Calculated properties

Sn4Pb2Se5Te (space group #156)
functional: MACE-MPA-0 (machine-learned potential)
bulk modulus B_0: 42 GPa

InLu3C6N12 (space group #146)
functional: hybrid DFT (HSE06)
bulk modulus B_0: 84 GPa

BiCa2ScO6 (space group #146)
functional: DFT-PBEsol
bulk modulus B_0: 132 GPa

Sn3Co2 (space group #164)
functional: SevenNet-l3i5 (machine-learned potential)
bulk modulus B_0: 94 GPa

SrPt2GaAl (space group I-4m2)
functional: HSE03
bulk modulus B_0: 94 GPa

BaRuP (space group P4/nmm)
functional: DFT-PBEsol
bulk modulus B_0: 37 GPa

Al2InSc2N5 (space group #12)
functional: PET-OMAD-S (machine-learned potential)
bulk modulus B_0: 203 GPa

Sn3Ge3N8 (space group #166)
functional: PET-MAD-S 1.6 (machine-learned potential)
bulk modulus B_0: 203 GPa

W3Mo5 (space group C2)
functional: DFT-PBEsol
bulk modulus B_0: 297 GPa

Ni4Mn3Co (space group #123)
functional: MACE-MPA-0 (machine-learned potential)
remark: not the ground state
bulk modulus B_0: 132 GPa

ZrCdO3 (space group #62)
functional: SevenNet-0 (machine-learned potential)
bulk modulus B_0: 160 GPa

La2Ag3In (space group Cm)
functional: PET-OMat-S (machine-learned potential)
bulk modulus B_0: 52 GPa

Al6BP7 (space group #160)
functional: DFT-PBEsol
bulk modulus B_0: 91 GPa

Ag2CuGd3O6 (space group #12)
functional: DFT (r2SCAN)
bulk modulus B_0: 115 GPa

Al2GaBAs4 (space group #156)
functional: DFT-PBEsol
bulk modulus B_0: 79 GPa

In2Ti3Hf3 (space group #21)
functional: DFT-PBEsol
bulk modulus B_0: 114 GPa

InYSe3 (space group #161)
functional: DFT-PBEsol
bulk modulus B_0: 62 GPa

Sn4S7O (space group #1)
functional: DFT-PBEsol
bulk modulus B_0: 13 GPa

Cd4MgAgLa (space group #123)
functional: DFT-PBEsol
bulk modulus B_0: 55 GPa

SnCuNiMg (space group #216)
functional: HSE03
bulk modulus B_0: 104 GPa

SnHgLi2SSe3 (space group #8)
functional: DFT-PBEsol
bulk modulus B_0: 36 GPa

ZrNb4 (space group R-3m)
functional: HSE12
bulk modulus B_0: 155 GPa

La2PtTe (space group R-3m)
functional: PET-OMat-S (machine-learned potential)
bulk modulus B_0: 55 GPa

PbNb2C (space group #194)
functional: DFT-PBEsol
bulk modulus B_0: 162 GPa